DFT results

Task: estimate the r²SCAN+rVV10 result for SnSb2Se3S (Pm, No. 6).
Answer: formation energy -0.35 eV/atom